DFT results

* InGaZnO4 with an amorphous structure, H atom (of a hydroxyl; nearest O at 0.972 and 1.91 Å; its O has Zn at 1.94 Å (which has 4 O), In at 2.09 Å (5 O)) at interstitial H (charge +1; as a hydroxyl; nearest metals In at 2.6 Å, Ga at 2.7 Å, Zn at 2.7 Å, Zn at 2.8 Å and Ga at 3.0 Å): LAK on r2SCAN geometries (remark: such values missed their lab check, which had only other elements; a learned potential made the glass) electric quadrupole coupling constant C_Q of the ²H nucleus 0.270 MHz, quadrupolar asymmetry parameter ηQ 0.04